First-principles data

formula  symmetry  theory  result
orthorhombic Au1 Y3  Pnma  DFT (r2SCAN)  plasma energy 1.50 eV; Fermi velocity vF (rms) 1.62 ×10⁵ m/s; bulk resistivity × electron mean free path 38.0 ×10⁻¹⁶ Ω m²; smallest intraband plasma frequency 1.18 eV; maximum plasma frequency 1.71 eV; ρ × λ (best axis) 31.6 ×10⁻¹⁶ Ω m²
Ca2VO4Br  Pbcm  DFT (r2SCAN)  ΔE(VB1–VB2) 0.00 eV
monoclinic Cr2 S6 Te1 Tl2  C2/m  DFT (r2SCAN)  electron m* at 3° relative to [10−1] 0.43 m_e; electron m* at 15° relative to [101] 0.76 m_e; conduction-band effective mass along b 0.93 m_e
orthorhombic Ba4 Mn2 O7  Cmce  hybrid DFT (HSE06)  calculated band-gap energy 3.18 eV
monoclinic Cl2 F3 Rb5  C2/m  r2SCAN+rVV10  principal EFG component Vzz at the Cl site 0.35 ×10²¹ V/m²; chlorine electric field gradient (EFG) asymmetry parameter 0.51; Cl NQCC (absolute value) 0.690 MHz; max. NQR freq. (Cl) 0.359 MHz
orthorhombic Gd2 In1 O7 Sb1  Imma  DFT (r2SCAN)  effective DOS Nv (T = 300 K) 4.9e+19 per cm³; energy separation to the next valence band of the same spin 0.40 eV; absolute energy difference between the majority- and minority-spin VBMs 0.00 eV
orthorhombic Ag1 Al1 S1 Te1  I212121  r2SCAN+rVV10  n-type DOS effective mass 0.23 m_e; electron effective density of states (Nc) at 300 K 2.8e+18 per cm³; energy of the next conduction band above the lowest one 1.39 eV; effective mass of holes 0.62 m_e; mdh* 0.67 m_e; effective DOS Nv (T = 300 K) 1.4e+19 per cm³
tetragonal In1 Pd6 Y1  P4/mmm  DFT (r2SCAN)  In 5p PDOS per atom integrated over occupied states 1.8; occupied In 5p band centre relative to EF -3.68 eV
orthorhombic Al2 Ge1 O5  Cmcm  DFT (r2SCAN)  energy above the convex hull 58 meV per atom; atomisation energy per atom 5.86 eV atom⁻¹; density 4.35 g/cm³
rhombohedral Al15 Ca2 Mg2  R-3m  DFT (r2SCAN)  number of electrons per f.u. not assigned to any atom 0.05
rhombohedral Ga2 Li2 Pt1  R-3m  DFT (r2SCAN)  real part of the dielectric function at 633 nm -8.5; imaginary dielectric function ε2(633 nm) 15
rhombohedral Ce2 H4 S1  R-3m  DFT (r2SCAN)  magnetization M 0.29 Bohr magnetons per atom
hexagonal In2 La6 Pd1  P-62m  DFT (r2SCAN)  heat of formation -0.50 eV atom⁻¹
Co3MnS4  P-43m  DFT (r2SCAN)  bandgap pressure coefficient αP -79.4 meV/GPa; calculated band gap volume deformation potential 3.10 eV; calculated change in the smallest direct energy gap per unit volumetric strain 4.62 eV; log-log slope of magnetic moment versus volume 0.45; bulk modulus 39.0 GPa
monoclinic Ag1 La4 Ru2  Cc  DFT (r2SCAN)  ρλ along the worst axis 58.1 ×10⁻¹⁶ Ω m²
orthorhombic Ga2 Ru1  Fddd  DFT (r2SCAN)  CBM effective mass 1.90 m_e